Compound & Space group & Case & Theory & DOS within ~0.2 eV of E$_F$ [states/eV per atom] & DOS spin polarization near E$_F$ [%] & Maximum local spin moment [μB] & Total energy per atom referenced to zero strain [meV/atom] & Shear stress [GPa] & experiment \\
\hline
manganese gallium nitride (Mn$_3$GaN) & Pm-3m & sheared by +1.8% between the [110] and [001] axes & GGA-PBE & 0.716 & -29.66 & 1.038 & 1.251 & 2.069 & unstrained Mn3GaN (cubic, Pm-3m): ordered moment 2.34 μB (for Mn, 4.2 K) \\